DFT results

We ran LC-ωPBE on Zn$_{2}$Pb$_{3}$S$_{2}$Se$_{3}$ [R3m, #160] and found that its cell volume per atom is 26 Å³ per atom. We ran r²SCAN on CuNbO$_{3}$ (copper niobium oxide) [C2/m, #12] (+1.5% biaxial strain in the (100) plane) and found that its longest center-to-vertex distance in the O coordination polyhedron is 2.066 Å and its perpendicular strain ε$_{⊥}$ along the (100) normal is -0.605 %.